1. Ga4TeSe3 [P2/m, #10], biaxial ε∥ = +4.5%, (001) plane: PBE+D3(BJ) strain energy 28.47 meV per atom, mean in-plane stress σ∥ (positive = tensile) 3.666 GPa
2. WS2, freestanding sheet, +1.5% in-plane biaxial strain: DFT-r2SCAN strain energy 7.253 meV per atom, mean in-plane 2D stress (positive = tensile) 2.730 N/m
3. Pb6ZnSe7 [R-3m], +1.2% uniaxial strain along [0001]: DFT-PBEsol strain energy 0.588 meV per atom, applied uniaxial stress (σ > 0 for tension) 0.570 GPa
4. rosiaite-type CaSb2O6, (10-10) biaxial strain, ε∥ = +2.4%, ε⊥ = 0: CHGNet 0.3.0 (machine-learned potential) strain energy 8.968 meV per atom, mean in-plane stress σ∥ (positive = tensile) 3.963 GPa
5. Ca3Zn6As3BiP2 [P31m, #157], +0.8% [11-20] uniaxial strain: DFT-PBE strain energy 0.390 meV per atom, applied uniaxial stress (σ > 0 for tension) 0.803 GPa
6. ScGe2NbO6 [Amm2, #38], biaxial ε∥ = -1%, (001) plane: DFT-PBE strain energy 1.705 meV per atom, mean in-plane stress σ∥ (positive = tensile) -1.782 GPa
7. rock-salt BaTe [Fm-3m], -1.5% uniaxial strain along [111]: PET-OMat-S (machine-learned potential) strain energy 0.934 meV per atom, applied uniaxial stress (σ > 0 for tension) -0.429 GPa
8. CdPbTe2 [R-3m, #166], biaxial ε∥ = +0.5%, (0001) plane: DFT-PBE strain energy 0.254 meV per atom, mean in-plane stress σ∥ (positive = tensile) 0.307 GPa
9. GeY2Sb2Te7 [P3m1, #156], biaxial ε∥ = -3%, (0001) plane: rev-vdW-DF2 strain energy 13.78 meV per atom, mean in-plane stress σ∥ (positive = tensile) -2.386 GPa
10. CaLi4B2O6 [Pnnm, #58], (100) biaxial strain, ε∥ = +3%, ε⊥ = 0: PET-MAD-S 1.6 (machine-learned potential) strain energy 9.374 meV per atom, mean in-plane stress σ∥ (positive = tensile) 4.724 GPa
11. LuTlPI [R3m], -3.6% biaxial strain in the (0001) plane: PET-OMat-S+D3(BJ) (machine-learned potential) strain energy 21.68 meV per atom, mean in-plane stress σ∥ (positive = tensile) -3.256 GPa
12. Al8P7As [Cm, #8], biaxial ε∥ = +1%, (010) plane: PET-OMAD-S (machine-learned potential) strain energy 1.860 meV per atom, mean in-plane stress σ∥ (positive = tensile) 1.412 GPa
13. HfSnSe4 [P-3m1], -0.8% biaxial strain in the (0001) plane: PBE+D3(BJ) strain energy 1.426 meV per atom, mean in-plane stress σ∥ (positive = tensile) -1.114 GPa
14. VTaH [Cm, #8], (001) biaxial strain, ε∥ = +1.5%, ε⊥ = 0: MACE-MPA-0 (machine-learned potential) strain energy 7.058 meV per atom, mean in-plane stress σ∥ (positive = tensile) 6.324 GPa
15. rhombohedral perovskite AlBiO3, (0001) biaxial strain, ε∥ = -3%, ε⊥ = 0: DFT-PBEsol (remark: doubtful) strain energy 29.32 meV per atom
16. Ga6PN5 [P31m, #157], biaxial ε∥ = +1%, (0001) plane: GFN1-xTB (tight binding) strain energy 1.738 meV per atom, mean in-plane stress σ∥ (positive = tensile) 1.879 GPa
17. Si9Ge3N16 [P1], -1% biaxial strain in the (100) plane: DFT-PBE strain energy 3.031 meV per atom, mean in-plane stress σ∥ (positive = tensile) -4.362 GPa
18. TiTaN2 [P-6, #174], biaxial ε∥ = +0.75%, (0001) plane: MACE-MPA-0 (machine-learned potential) strain energy 1.958 meV per atom, mean in-plane stress σ∥ (positive = tensile) 3.856 GPa
19. GeSi4 [C2/m], +3% uniaxial strain along [010]: GFN1-xTB (tight binding) strain energy 6.902 meV per atom, applied uniaxial stress (σ > 0 for tension) 3.226 GPa
20. SrNaIn2 [Fm-3m], -0.8% uniaxial strain along [110]: PET-OMat-S (machine-learned potential) strain energy 0.168 meV per atom, applied uniaxial stress (σ > 0 for tension) -0.221 GPa
21. WZ GaAs, ε = +1.5% along [0001], all other strain components zero: DFT-r2SCAN strain energy 2.546 meV per atom, applied uniaxial stress (σ > 0 for tension) 2.371 GPa
22. Sr2SbVO6 [Pm], +1% uniaxial strain along [100]: SevenNet-l3i5 (machine-learned potential) strain energy 0.493 meV per atom, applied uniaxial stress (σ > 0 for tension) 0.967 GPa
23. Ti3SrBa2O9 [P3m1, #156], -1% [1-100] uniaxial strain: DFT-PBE strain energy 0.540 meV per atom, applied uniaxial stress (σ > 0 for tension) -1.464 GPa
24. Cu3NbSe3S [R3m], +1% biaxial strain in the (11-20) plane: PET-MAD-S 1.6 (machine-learned potential) strain energy 0.905 meV per atom, mean in-plane stress σ∥ (positive = tensile) 0.681 GPa
25. Hg5SeTe4 [Cm, #8], biaxial ε∥ = +1%, (001) plane: RPBE strain energy 1.041 meV per atom, mean in-plane stress σ∥ (positive = tensile) 0.447 GPa
26. MoWSe4 [P-6m2, #187], biaxial ε∥ = +0.8%, (0001) plane: PET-OMat-S+D3(BJ) (machine-learned potential) strain energy 1.707 meV per atom, mean in-plane stress σ∥ (positive = tensile) 1.699 GPa
27. AlSb [F-43m], +2% biaxial strain in the (111) plane: PET-MAD-S 1.6+D3(BJ) (machine-learned potential) strain energy 8.404 meV per atom, mean in-plane stress σ∥ (positive = tensile) 2.204 GPa
28. Cu7AgO4 [R-3m, #166], ε = -4.5% along [1-100], all other strain components zero: DFT-PBE (remark: doubtful) strain energy 13.25 meV per atom
29. AlGa2InP4 [Pm, #6], -2% [001] uniaxial strain: GFN1-xTB (tight binding) strain energy 2.767 meV per atom, applied uniaxial stress (σ > 0 for tension) -1.954 GPa
30. NaH [Fm-3m, #225], biaxial ε∥ = +0.5%, (001) plane: SCAN strain energy 0.051 meV per atom, mean in-plane stress σ∥ (positive = tensile) 0.277 GPa
31. BiSb3S2Te4 [Cm, #8], -0.8% [100] uniaxial strain: PET-MAD-S 1.6+D3(BJ) (machine-learned potential) strain energy 0.161 meV per atom, applied uniaxial stress (σ > 0 for tension) -0.218 GPa
32. AlInPSb [R3m, #160], biaxial ε∥ = +2%, (0001) plane: DFT-r2SCAN strain energy 8.730 meV per atom, mean in-plane stress σ∥ (positive = tensile) 2.477 GPa